1. PdCs2S2(010) slab (space group Immm), thickness t = 11.0 Å: DFT (LDA) electron affinity 3.27 eV
2. Rb2Te5(001) slab (space group C2/m), thickness t = 10.2 Å: HSE12 electron affinity 2.37 eV
3. BaNiF6 (space group R-3m), (11-20) surface, 3.7 Å film: HISS+SOC electron affinity 6.09 eV
4. Al3B2As5 (space group R3m), (11-20) surface, 5.6 Å film: DFT-PBEsol (remark: doubtful: the cell isn't fully relaxed) electron affinity 4.33 eV
5. Y2MgTe4(010) slab (space group C2/m), thickness t = 8.5 Å: DFT-PBEsol electron affinity 3.97 eV
6. AgBaSbSe3(010) slab (space group P2_1/m), thickness t = 4.2 Å: DFT-PBEsol electron affinity 3.06 eV
7. CrTe2I (space group C2/m), sheet, 1 ML: r2SCAN+rVV10 electron affinity 4.43 eV
8. TlCdCsCl6(11-20) slab (space group P312), thickness t = 10.2 Å: HISS electron affinity 4.76 eV
9. LuAgTe2 (space group P-421m), (100) surface, 3.4 Å film: r2SCAN+SOC electron affinity 4.11 eV
10. Zn2Cs2STe2(110) slab (space group C2/m), thickness t = 4.1 Å: DFT-r2SCAN electron affinity 1.35 eV
11. Li4NaNBr2(11-20) slab (space group R-3m), thickness t = 9.5 Å: DFT (LDA) electron affinity 2.58 eV
12. Ga2TeS, sheet: DFT-r2SCAN electron affinity 3.95 eV
13. CdCl2, sheet: DFT-PBEsol electron affinity 3.90 eV
14. Sn4Ge4Se5Te3 (space group Pm), sheet, 2 layers: TPSS (remark: doubtful) electron affinity 3.74 eV
15. HgCaI2(11-20) slab (space group R-3m), thickness t = 11.0 Å: N12 electron affinity 2.29 eV
16. CsBi2F7, (100) film, about 7 Å thick (on the ordered crystal's own axes), with H for the outermost F: HSEsol electron affinity 2.59 eV
17. HgMg2Se3(010) slab (space group Cc), thickness t = 19.1 Å: DFT (LDA) electron affinity 4.76 eV
18. Ga2CuAsTe2, (100) film, slab thickness of about 10 Å, surface indexed in the ordered cell: DFT-HSE06 electron affinity 3.96 eV
19. Ba3Se2Po(10-10) slab (space group P-3m1), thickness t = 12.3 Å: r2SCAN+D3(BJ)-ATM electron affinity 2.48 eV
20. HgBiAs (space group P3m1), (11-20) surface, 8.2 Å film: DFT-PBEsol electron affinity 4.04 eV
21. PbZrO4(100) slab (space group I4_1md), thickness t = 10.4 Å: DFT-PBEsol electron affinity 6.64 eV
22. HgNaCsTe2(100) slab (space group I-4m2), thickness t = 11.9 Å: DFT (LDA) electron affinity 3.87 eV
23. BeCN2 (space group I-42d), (110) surface, 8.1 Å film: DFT-PBEsol electron affinity 2.26 eV
24. HfZrSnS6, Ti substituting for Sn in a sheet, 1 in 4: DFT-r2SCAN electron affinity 5.80 eV